Compound; Symmetry; System; Theory; Remark; Result
substrate-free Hf₀.₅Zr₀.₅O₂ film 6 cation layers thick, cut parallel to the (1̄11) plane of the monoclinic P21/c crystal; -; Hf and Zr in alternate planes, bare, doped with 2 Nd for Hf and 1 O vacancy per 44 Å² cell, dopants in the middle layers; r2SCAN+rVV10; not checked against measurements; "solution energy (taking up hexagonal Nd2O3 and giving off monoclinic HfO2) 0.865 eV per Nd; magnitude of the change on doping in the vacuum-level step 0.36 eV"
4H-silicon carbide; -; Mg_{Si}-As_{Si} pair, 4H polytype, charge +1, spin 1, on the hexagonal site of Si and the quasi-cubic site of Si, about Cs symmetry, nucleus: C with 4 Si at 1.88 to 1.89 Å, 2.88 Å from the atom with the most spin, mean of 2 alike; r2SCAN on HSE06 geometries; in a test radical the isotropic part was over 25% off the all-electron value; "isotropic ¹³C hyperfine coupling a 8.83 MHz; axial ¹³C hyperfine coupling b (A∥ = a + 2b) 3.47 MHz"
gas-phase channel e⁻ + WCl₅·C5H5N → WCl₄·C5H5N + Cl⁺ + 2 e⁻; -; py: pyridine; B2GP-PLYP-D3(BJ)//ωB97X-D3(BJ); not checked against measurements; thermochemical threshold energy at 0 K 15.78 eV
Ir(100) with adsorbed Ir(CH₂CHCH₂)(CO)₃; -; -; rev-vdW-DF2; this method missed its lab check on binding energies; "harmonic free energy of adsorption at 10 Pa (200 °C) -3.56 eV; harmonic free energy of adsorption at 10 Pa (300 °C) -3.23 eV; harmonic free energy of adsorption at 10 Pa (400 °C) -2.91 eV"
decomposition of SiH₃CH₃* to SiH₂CH₃* + H* over Ni/Si-terminated NiSi(111) in the presence of preadsorbed atomic chlorine (6.9 atoms/nm²); -; 1.16 nm² cell; harmonic transition-state theory on rev-vdW-DF2; "this method missed its lab check on clean surfaces' barriers; the saddle has no imaginary mode on a rigid slab; the surface itself rearranges"; "log10 of the forward rate constant in s⁻¹ (200 °C) 8.8; log10 of the forward rate constant in s⁻¹ (300 °C) 9.3; log10 of the forward rate constant in s⁻¹ (400 °C) 9.7"
amorphous In-Ga-O with In:Ga = 1:1; -; "O atom (bonded to 1 In and 2 Ga; 2.01 Å from the defect) at an O vacancy holding two H (charge 0; as two H on metals; the missing O was bonded to 3 Ga; nearest metals Ga at 1.6 Å, Ga at 2.1 Å, Ga at 2.4 Å, In at 3.3 Å and Ga at 3.4 Å)"; r2SCAN; "not checked against measurements; a learned potential made the glass; includes a lasting rearrangement of the glass; with the core hole its sign may differ"; "initial-state O 1s binding-energy shift (relative to its element's mean in the defect-free film) -0.05 eV; initial-state O 1s binding-energy shift (relative to the same atom without the defect) 0.28 eV"
β-Si₃N₄(0001) (NH₂: 6.0 nm⁻², NH: 6.0 nm⁻²); -; "band of the Si-N stretch of NH2 bonded to Si (mixed with the rock of CH3 bonded to Si; one mode per cell) at the reacting site after the step N-H* + SiMe3Cl → N-SiMe3* + HCl, 1.5 nm² cell"; r2SCAN+rVV10; the product may have lower forms; "mean length of the stretching bonds 1.722 Å; Cartesian force constant between the bond's two atoms (along the bond) 20.7 eV/Å²; share of the named motion in the band 39 %"
hydrogen in-diffusion at the ferromagnetic cobalt(0001) surface; -; the most weakly bound atom of an adsorbed layer of 14.7 H atoms/nm² (7 per cell), with the others left on the surface, from its most stable site up to 2.15 Å deep to that 2.15 to 4.3 Å deep, no tunneling; rev-vdW-DF2 + harmonic transition-state theory; not checked against measurements; "log10 of the rate constant in s⁻¹ (200 °C) 6.7; log10 of the rate constant in s⁻¹ (300 °C) 7.8; log10 of the rate constant in s⁻¹ (400 °C) 8.6"
a-Ga₂O₃; -; "H atom (neighbours Ga at 1.67 Å (which has 3 O), Ga at 1.97 Å (4 O); nearest O at 2.50 and 2.51 Å) at an O vacancy holding one H (charge 0; as H on metal; the missing O was bonded to 3 Ga; nearest metals Ga at 1.5 Å, Ga at 1.7 Å, Ga at 2.7 Å, Ga at 2.8 Å and Ga at 3.4 Å)"; HSE06 on r2SCAN geometries; "a learned potential made the glass; this form is never the stable one in HSE06"; net s spin on the atom (in its PAW sphere) 0.039 electrons
otherwise clean InN(11-20); -; "reaction H2(g) + Cl* → H* + HCl(g) (exchange with a surface group; the molecule's H atom bonds to the surface group's Cl atom, and the rest of the molecule stays on the surface) at a surface In atom, a neighbouring N bears H, 1.40 nm² cell"; HSE06-D3(BJ)//r2SCAN+rVV10; "not checked against measurements; the saddle covers only part of the step"; "activation barrier (from the adsorbed state) 0.84 eV; transition-state energy (relative to the separated reactants) 0.67 eV; overall barrier (largest rise from any state to a later one, desorption included) 1.44 eV"
amorphous In-Ga oxide (In:Ga = 3:1); -; "In atom (neighbours O at 2.12, 2.15, 2.18, 2.26 and 2.34 Å; H at 1.90 Å; nearest metal In at 3.22 Å; 1.9 Å from the defect) at two interstitial H from a split H2 (charge 0; as one H on metal and a hydroxyl; the metals nearest to either H are In at 1.9 Å, In at 2.4 Å, Ga at 2.4 Å, In at 2.5 Å and In at 2.9 Å)"; LAK ΔSCF on r2SCAN geometries; "not checked against measurements; a learned potential made the glass"; core-level In 3d binding-energy shift (relative to its element's mean in the defect-free film) -0.03 eV
cubic Y2O3; Ia-3; Al on Y's site next to interstitial H, charge +2, spin 1/2, on the Y site with 6 O at a mean 2.28 Å, about C1 symmetry; PBEsol on HSE06 geometries; -; "net spin on all the Al atoms 0.00 electrons; net spin on all the H atoms 0.00 electrons; net spin on all the O atoms 1.02 electrons; net spin on all the Y atoms -0.02 electrons"
conversion of surface-bound H₂ to 2 H adatoms on the Mo(110) facet with an EtCp surface density of 2.3 per nm²; -; 1.75 nm² cell; RPBE//rev-vdW-DF2; "not checked against measurements; an adsorbed state may be short-lived; it may split as it lands"; reaction energy (each species adsorbed separately) -1.05 eV
TiN(111)/orthorhombic Hf₀.₅Zr₀.₅O₂/TiN(111) stack with 5.6 additional O atoms per nm²; -; "O atom (bonded to 1 Ti at 1.92 Å and 2 Zr at 2.00 to 2.06 Å; 2.5 Å from the defect's centre; 1.9 Å into the orthorhombic Hf0.5Zr0.5O2 from the electrode's outer plane that the polarization points away from) at interstitial N (1.4 Å outside the electrode's outer plane that the polarization points away from) in a stack"; r2SCAN ΔSCF; "atoms' shifts narrowly missed their lab check; one small model of the interface; the oxide has a head-to-head domain wall; includes a wider rearrangement of the stack; atoms move off their sites; the shift's zero is unsure by a few tenths of an eV"; core-level O 1s binding-energy shift (relative to the mean line 3 to 5.5 Å from the metal in the orthorhombic Hf0.5Zr0.5O2 without the defect) -1.71 eV
amorphous In-Zn-O with In:Zn = 1:3; -; "Zn atom (bonded to 4 O; 3.93 Å from the defect) at two interstitial H from a split H2 (charge 0; as one H on metal and a hydroxyl; the metals nearest to either H are Zn at 1.6 Å, Zn at 1.7 Å, Zn at 2.5 Å, Zn at 2.5 Å and In at 2.7 Å)"; HSE06 on r2SCAN geometries; "such values missed their lab check; a learned potential made the glass; includes a lasting rearrangement of the glass"; quadrupole coupling C_Q of ⁶⁷Zn -16.6 MHz
monoclinic ZrO2; P21/c; vacancy on Zr's site, charge -4, no free-carrier scattering, 1e20 defects/cm³, averaged over directions; HSE06 (partly with r2SCAN force constants) + T-matrix and Boltzmann transport; "the same calculation in r2SCAN missed its lab check on dopants that give free carriers; the defect's scattering is probably a little low; the change in the bonds probably reaches beyond the atoms calculated; the host's anharmonic force constants fit less well than usual; a lower structure may have been missed; this charge state may not be the stable one"; "reduction of the lattice thermal conductivity at 300 K 31 %; added thermal resistivity at 300 K 42 m K/kW"
clean Ta(110) single-crystal surface; -; ordered monolayer of the carboxylic acid C13H10O2 (R-COOH → RCOO* + ½ H2, R = biphenyl-4-yl); BEEF-vdW on rev-vdW-DF2 geometries; "this kind of calculation missed its lab check; at one density or more, a carboxylate has bent over, and binds through its carbon too"; packing density with the lowest energy per molecule (out of 3.72, 4.35 and 5.21) 3.72 molecules/nm²
AlBr₂I on the Al-terminated (110) surface of D0₂₃ ZrAl₃; -; -; detailed balance with unit sticking on r2SCAN+rVV10//rev-vdW-DF2; the same calculation in rev-vdW-DF2 missed its lab check on binding energies; "log10 of the desorption rate constant in s⁻¹ (200 °C) -9.3; log10 of the desorption rate constant in s⁻¹ (300 °C) -4.8; log10 of the desorption rate constant in s⁻¹ (400 °C) -1.6"
reaction cyclo[CH2CH2CH2CHCH2CH2CHCH]* → cod* + H* on Al/Cu-terminated θ-CuAl2(101); -; cod: 1,5-cyclooctadiene; RPBE//rev-vdW-DF2; not checked against measurements; reaction energy (each species adsorbed separately) 0.56 eV
ordered Hf₀.₅Zr₀.₅O₂; P1̄, No. 2; point defect Agᵢ, an ordered alloy; r2SCAN with HSE06 band edges; "a lower state may be missing; the carriers may be the host's own; such peaks were too low in GaN"; emission peak if radiative (electron capture at charge +2) 2.45 eV
reaction Rh(hfac)(CO)2* → Rh(CO)2* + hfac* on Rh(211) precovered with 1.1 hfac per nm²; -; 1.78 nm² cell, hfac: hexafluoroacetylacetonate; harmonic transition-state theory on RPBE//rev-vdW-DF2; "DFT didn't follow the whole path; may be too fast, as any rise to the separated fragments isn't counted"; log10 of the reaction probability per collision from the gas (300 °C, if the layer doesn't block it) -14.7
diffusion of the pair of substitutional Ti and a vacancy on Ni sites in bulk CsCl-type NiAl; -; -; r2SCAN; not checked against measurements; migration barrier 2.87 eV
zincblende aluminum arsenide; F4̄3m, No. 216; Hᵢ-O_{As} pair, charge +2, Cs symmetry, local vibrational mode: the 7th highest of 7, in a phonon gap; r2SCAN; -; share of the mode's kinetic energy (on a nearby As, the 4th highest in share of 4 such) 0.04
magnesium oxide; Fm3̄m, No. 225; F_{O}-F_{O} pair, charge +1, spin 1/2, about D2h symmetry, nucleus: O with 6 Mg at 2.09 to 2.14 Å, 2.09 Å from the atom with the most spin, mean of 4 alike; DD-PBE0 on HSE06 geometries; this charge is never the stable one; "isotropic ¹⁷O hyperfine coupling a -82.7 MHz; axial ¹⁷O hyperfine coupling b (A∥ = a + 2b) -3.23 MHz; net spin on the atom (in its Voronoi cell) 0.036 electrons"